{"compound": "YScO3", "space_group": "R3c", "system": "(11-20) surface, 8.3 Å film", "method": "LDA", "remark": "doubtful: it includes the strain energy of another functional's geometry", "surface energy [J/m2]": 1.5}
{"compound": "orthorhombic HfZrTiN₃", "space_group": "Imm2", "system": "(010) face, t_film = 9.0 Å", "method": "PBE", "surface energy [J/m2]": 1.4}
{"compound": "orthorhombic TaNbCN", "space_group": "Pmm2", "system": "(010) face, t_film = 11.0 Å", "method": "PET-OMat-S (machine-learned potential)", "surface energy [J/m2]": 1.1}
{"compound": "tetragonal TaSTe", "space_group": "I4̄m2", "system": "(001) face, t_film = 15.7 Å", "method": "PBEsol", "surface energy [J/m2]": 0.4}
{"compound": "C54 TiGe2", "space_group": "Fddd", "system": "(100) surface, 4.9 Å film", "method": "MACE-MPA-0 (machine-learned potential)", "surface energy [J/m2]": 1.2}
{"compound": "wurtzite InAs", "space_group": "P63mc", "system": "(10-10) surface, 14.9 Å film", "method": "PBE", "surface energy [J/m2]": 0.4, "experiment": "InAs (F-43m): surface energy 0.43 J/m² (single crystal, (110) face, indentation)"}
{"compound": "fluorite calcium difluoride", "system": "(111) face, t_film = 9.4 Å", "method": "r²SCAN+D4", "surface energy [J/m2]": 0.5, "experiment": "surface energy 0.45 J/m² (single crystal, (111) face, low temperature, cleavage)"}
{"compound": "trigonal ordered Mg₀.₅Zn₀.₅Se", "space_group": "P3m1", "system": "(112̄0) face, t_film = 4.1 Å", "method": "PET-MAD-S 1.6 (machine-learned potential)", "surface energy [J/m2]": 0.4}
{"compound": "monoclinic Ru₅Rh", "space_group": "C2/m", "system": "(100) face, t_film = 6.5 Å", "method": "PET-OMat-S (machine-learned potential)", "surface energy [J/m2]": 2.6}
{"compound": "monoclinic GeSiN₂O", "space_group": "P2₁", "system": "(100) face, t_film = 19.2 Å", "method": "MACE-MPA-0 (machine-learned potential)", "surface energy [J/m2]": 1.6}
{"compound": "trigonal Nb₂CN", "space_group": "P3̄m1", "system": "(101̄0) face, t_film = 10.4 Å", "method": "LDA (VWN)", "remark": "doubtful: it includes the strain energy of another functional's geometry", "surface energy [J/m2]": 2.8}
{"compound": "monoclinic ordered Sc₀.₅In₀.₅N", "space_group": "C2/m", "system": "(010) face, t_film = 6.5 Å", "method": "vdW-DF2", "remark": "doubtful: it includes the strain energy of another functional's geometry", "surface energy [J/m2]": 1.7}
{"compound": "trigonal InBPAs", "space_group": "P3m1", "system": "(112̄0) face, t_film = 5.6 Å", "method": "revPBE", "remark": "doubtful: it includes the strain energy of another functional's geometry", "surface energy [J/m2]": 0.2}
{"compound": "Pb2SeTe", "space_group": "R-3m", "system": "(11-20) surface, 4.5 Å film", "method": "PBE", "surface energy [J/m2]": 0.2}
{"compound": "rhombohedral ordered GaP₀.₂₅As₀.₇₅", "space_group": "R3m", "system": "(112̄0) face, t_film = 4.0 Å", "method": "PBEsol", "remark": "doubtful: it includes the strain energy of another functional's geometry", "surface energy [J/m2]": 0.6}
{"compound": "CuAl3", "space_group": "R-3m", "system": "(010) surface, 7.0 Å film", "method": "PBEsol", "surface energy [J/m2]": 1.2}